First-principles data

Crystal & Space group & System & Theory & Remark & Result \\
\hline
GST124 & R$\bar{3}$m & +3% biaxial strain in the (0001) plane & revTPSS & - & density of electronic states g(E) within roughly 0.2 eV on either side of the Fermi level 0.460 states/eV per atom \\
face-centered tetragonal indium & - & - & HSE06 & - & density of electronic states g(E) within roughly 0.2 eV on either side of the Fermi level 0.381 states/eV per atom; mean magnitude of the group velocity on the Fermi surface 17.64 10⁵ m/s \\
Ir-Cu-Al compound Ir$_{2}$Cu$_{4}$Al & C2/m & - & r2SCAN & - & density of electronic states g(E) within roughly 0.2 eV on either side of the Fermi level 0.342 states/eV per atom \\
BaPbBi2 & Cmcm & on the lattice of BaSnBi2 & r2SCAN & doubtful & density of electronic states g(E) within roughly 0.2 eV on either side of the Fermi level 0.395 states/eV per atom \\
Sc-Pd-Pb compound Sc$_{2}$Pd$_{2}$Pb & P4/mbm & -1.5% biaxial strain in the (110) plane & r²SCAN-L & doubtful & density of electronic states g(E) within roughly 0.2 eV on either side of the Fermi level 0.460 states/eV per atom \\
Mg3YLu2Co2Au & Amm2 & - & TM & - & density of electronic states g(E) within roughly 0.2 eV on either side of the Fermi level 0.797 states/eV per atom \\
Ag-Cu-Al compound Ag$_{2}$Cu$_{2}$Al & Imm2 & -3% uniaxial strain along [100] & PBEsol & - & density of electronic states g(E) within roughly 0.2 eV on either side of the Fermi level 0.269 states/eV per atom; uniaxial stress (tension positive) -1.344 GPa \\
VClBr$_{3}$ & Pmn2$_{1}$ & - & rev-vdW-DF2 & - & density of electronic states g(E) within roughly 0.2 eV on either side of the Fermi level 0.953 states/eV per atom; electron spin polarization in an energy window around E$_{F}$ 100 %; largest atomic spin magnetic moment 1.001 Bohr magnetons \\